Simulation summary

Si: the Si(001) surface with 2 O and 4 H added, and 2 Si removed, structure 79c3a1 by PBEsol → energy relative to the starting structure -0.10 eV
HfO2: monoclinic HfO2 with 1 O and 4 H added, in charge state +2, structure 0f581f by PBEsol → energy relative to the starting structure -0.58 eV